{"formula": "Ag₁₆Ca₆P", "sg": "Im3̄m", "xc": "r2SCAN", "ω_p [eV]": 3.10, "v_F,rms [×10⁵ m/s]": 4.62, "ρ_0λ product [×10⁻¹⁶ Ω m²]": 25.4}
{"formula": "Y2AlGe", "sg": "Amm2", "xc": "r2SCAN", "ω_p [eV]": 2.38, "v_F,rms [×10⁵ m/s]": 3.96, "ρ_0λ product [×10⁻¹⁶ Ω m²]": 36.6, "ħω_p,min [eV]": 1.01, "highest plasma frequency ω_p in any direction [eV]": 3.81, "resistivity scaling figure of merit ρλ for the best axis [×10⁻¹⁶ Ω m²]": 14.8}
{"formula": "SnNi₂Mg", "sg": "Fm3̄m", "xc": "r2SCAN", "ω_p [eV]": 6.54, "v_F,rms [×10⁵ m/s]": 7.03, "ρ_0λ product [×10⁻¹⁶ Ω m²]": 8.23}
{"formula": "Ag3Ga5", "sg": "Pmm2", "xc": "r2SCAN", "ω_p [eV]": 7.76, "v_F,rms [×10⁵ m/s]": 10.9, "ρ_0λ product [×10⁻¹⁶ Ω m²]": 9.57, "ħω_p,min [eV]": 6.68, "highest plasma frequency ω_p in any direction [eV]": 8.39, "resistivity scaling figure of merit ρλ for the best axis [×10⁻¹⁶ Ω m²]": 8.48}
{"formula": "Rh₉Fe₂Cr", "sg": "P4/mmm", "xc": "r2SCAN", "ω_p [eV]": 5.09, "v_F,rms [×10⁵ m/s]": 4.05, "ρ_0λ product [×10⁻¹⁶ Ω m²]": 8.55, "ħω_p,min [eV]": 4.71, "highest plasma frequency ω_p in any direction [eV]": 5.27, "resistivity scaling figure of merit ρλ for the best axis [×10⁻¹⁶ Ω m²]": 8.04}
{"formula": "Ta2Cr3Ge", "sg": "P63/mmc", "xc": "r2SCAN", "ω_p [eV]": 2.65, "v_F,rms [×10⁵ m/s]": 3.48, "ρ_0λ product [×10⁻¹⁶ Ω m²]": 25.8, "ħω_p,min [eV]": 2.56, "highest plasma frequency ω_p in any direction [eV]": 2.69, "resistivity scaling figure of merit ρλ for the best axis [×10⁻¹⁶ Ω m²]": 25.7}
{"formula": "Cu₂Rh₄Sr₃", "sg": "C2/m", "xc": "r2SCAN", "ω_p [eV]": 2.46, "v_F,rms [×10⁵ m/s]": 3.08, "ρ_0λ product [×10⁻¹⁶ Ω m²]": 28.5, "ħω_p,min [eV]": 1.03, "highest plasma frequency ω_p in any direction [eV]": 3.54, "resistivity scaling figure of merit ρλ for the best axis [×10⁻¹⁶ Ω m²]": 14.6}
{"formula": "GaHf4S8", "sg": "F-43m", "xc": "r2SCAN", "ω_p [eV]": 2.89, "v_F,rms [×10⁵ m/s]": 4.11, "ρ_0λ product [×10⁻¹⁶ Ω m²]": 25.8}